First-principles data

DFT-r2SCAN run on Cs8(NO2)(N3)7 (Pmm2) finished: hole self-trapping energy = 1.47 eV, separation between the STH level and the top of the valence band = 2.99 eV
r2SCAN+rVV10 run on monoclinic ScK3Br6 (C2/c) finished: hole self-trapping energy = 0.88 eV, separation between the STH level and the top of the valence band = 2.33 eV